DFT results

| Compound | Case | Functional | Remark | W 4f7/2 binding energy (referenced to the Fermi level, calibrated to one measured line) [eV] | W 4f7/2 core-level shift with respect to the substrate line [eV] |
|---|---|---|---|---|---|
| clean (110) surface of tungsten | surface W atom (bonded to H and 10 W; level with the adsorbate-free surface's top heavy atom; one of 2 alike) beside the adsorbed product of the step aniline → NHPh* + H* (aniline dissociates at a bond to H), coverage 0.88 per nm² | PBEsol ΔSCF on r2SCAN+rVV10 geometries | its lab check passed, but had no case like this; the product may have lower forms | 31.20 | -0.19 |